Simulation summary

Compound, Case, Method, Remark, Closest bonding distance of adsorbate Br to surface Zr [Å], Maximum change in Br–H bond length upon adsorption [Å]
"HBr on F-terminated monoclinic ZrO2(-111), 18.0 F per nm²", "intact molecule, surface coverage 0.75 nm^-2", r2SCAN+rVV10, "the surface is metastable, as it has a lower form", 3.37, 0.006